First-principles data

At the r2SCAN level, a self-trapped hole in Mg3(BO3)2 (Pnnm) shows a self-trapping energy EST of 0.85 eV, an Et − Ev of 2.35 eV and a lattice distortion energy of 1.50 eV.

According to r2SCAN, a self-trapped hole (STH) in ZnInAlO4 (Cmcm) has a self-trapping energy EST of 0.55 eV, an Et − Ev of 1.76 eV and a lattice distortion energy of 1.21 eV.

According to r2SCAN, a self-trapped hole (STH) in Ca2TiSnSi2O10 (P-1) has a self-trapping energy EST of 1.06 eV, an Et − Ev of 2.51 eV, a lattice distortion energy of 1.45 eV and a migration barrier of 0.50 eV.

According to r2SCAN, a self-trapped electron polaron in MgGa2SiAs4 (I-42m) (remark: no self-trapped carrier was found) has a self-trapping energy EST of 0.00 eV.

According to r2SCAN, a self-trapped hole (STH) in Ra2B5O9I (Pnn2) has a self-trapping energy EST of 0.87 eV, an Et − Ev of 2.19 eV, a lattice distortion energy of 1.32 eV and a migration barrier of 0.41 eV.

At the r2SCAN level, a self-trapped hole (STH) in Y4Zr3O12 (P-1) shows a self-trapping energy EST of 0.74 eV, an Et − Ev of 2.06 eV and a lattice distortion energy of 1.32 eV.

According to r2SCAN, a self-trapped hole in Sr8PtSi2O14 (C2) has a self-trapping energy EST of 0.72 eV, an Et − Ev of 1.59 eV and a lattice distortion energy of 0.87 eV.

At the r2SCAN level, a self-trapped hole in CsSi(P2O7)F (P21) shows a self-trapping energy EST of 0.99 eV, an Et − Ev of 2.39 eV, a lattice distortion energy of 1.40 eV and a migration barrier of 0.34 eV.

According to r2SCAN, a self-trapped electron in Sn(SO3)2 (P21/c) has a self-trapping energy EST of 0.78 eV, a level position below the CBM of 2.21 eV, a lattice distortion energy of 1.43 eV and a migration barrier of 0.56 eV.

According to r²SCAN+rVV10, a self-trapped hole (STH) in Rb6InP3S14 (C2/c) has a self-trapping energy EST of 0.35 eV, an Et − Ev of 1.26 eV and a lattice distortion energy of 0.91 eV.

According to r²SCAN+rVV10, a self-trapped electron polaron in GaSe2 (P1) (remark: no self-trapped carrier was found) has a self-trapping energy EST of 0.00 eV.

At the r2SCAN level, a self-trapped electron polaron in Nb2NiRuSn2 (I-42d) (remark: no self-trapped carrier was found) shows a self-trapping energy EST of 0.00 eV.

According to r2SCAN, a self-trapped hole in P2O5 (Fdd2) has a self-trapping energy EST of 1.31 eV, an Et − Ev of 3.01 eV, a lattice distortion energy of 1.70 eV and a migration barrier of 0.14 eV.

According to r2SCAN, a self-trapped hole (STH) in Sr4Nb2O9 (P63/m) has a self-trapping energy EST of 0.88 eV, an Et − Ev of 2.45 eV and a lattice distortion energy of 1.57 eV.

According to r2SCAN, a self-trapped electron polaron in half-Heusler NbFeSb (remark: no self-trapped carrier was found) has a self-trapping energy EST of 0.00 eV.

At the r²SCAN+rVV10 level, a self-trapped hole (STH) in CsSmSiS4 (P212121) shows a self-trapping energy EST of 0.36 eV, an Et − Ev of 1.59 eV, a lattice distortion energy of 1.23 eV and a migration barrier of 0.15 eV.

At the r2SCAN level, a self-trapped hole (STH) in Ag5SbS4 (Cmc21) (remark: no self-trapped carrier was found) shows a self-trapping energy EST of 0.00 eV.

According to r2SCAN, a self-trapped hole (STH) in Cu2ZnSnSeS3 (P1) (remark: no self-trapped carrier was found) has a self-trapping energy EST of 0.00 eV.

According to r2SCAN, a self-trapped hole (STH) in Ca3BN3 (P4/mmm) (remark: no self-trapped carrier was found) has a self-trapping energy EST of 0.00 eV.

At the r²SCAN+rVV10 level, a self-trapped hole (STH) in CuGa3As2Te2 (P-4m2) (remark: no self-trapped carrier was found) shows a self-trapping energy EST of 0.00 eV.

At the r2SCAN level, a self-trapped hole in GaAl2P3 (Cc) (remark: no self-trapped carrier was found) shows a self-trapping energy EST of 0.00 eV.

At the r²SCAN+rVV10 level, a self-trapped electron polaron in CuGa2AsTe2 (I-4m2) (remark: no self-trapped carrier was found) shows a self-trapping energy EST of 0.00 eV.

At the r2SCAN level, a self-trapped electron in CsAu2F7 (C2/c) shows a self-trapping energy EST of 0.93 eV, a level position below the CBM of 2.01 eV, a lattice distortion energy of 1.08 eV and a migration barrier of 0.39 eV.

According to r2SCAN, a self-trapped hole in Ag2TeO3 (P21/c) has a self-trapping energy EST of 0.36 eV, an Et − Ev of 1.06 eV, a lattice distortion energy of 0.70 eV and a migration barrier of 0.20 eV.